Simulation summary

amorphous InGaZnO₄ quenched at 270 K/ps, O atom (bonded to 1 In and 2 Ga at 1.86 to 2.12 Å), quenched structure 6, no defects | r2SCAN meta-GGA (remark: such values missed their lab check; a learned potential made the glass) | ¹⁷O quadrupole coupling constant (C_Q) 5.53 MHz | quadrupolar asymmetry 0.52